Calculated properties

| Crystal | Space group | Case | Method | Remark | Net moment [μB/atom] |
|---|---|---|---|---|---|
| rhombohedral RbOsF₆ | #148 | - | MS0 | - | 0.4 |
| tetragonal GdTeF | #129 | - | r²SCAN | - | 2.3 |
| CsCl-type CoSi | - | uniaxially strained by +0.5% along [001] | PBEsol | - | 0.2 |
| tetragonal NiRhCo₈ | #83 | - | BLYP | - | 1.5 |
| monoclinic Ag₂TiInO₄ | #12 | with the lattice vectors of Ag₂CrInO₄ | HSE06 | - | 0.0 |
| Pd5Ni | P4/mmm | - | PBEsol+SOC | - | 0.3 |
| Fe2Ga2S5 | P-3m1 | +2.4% uniaxial strain along [11-20], other dimensions held | rVV10 | not the ground state | 0.8 |
| SrVF6 | R-3m | +2% biaxial strain in the (11-20) plane, other dimensions held | r²SCAN | - | 0.1 |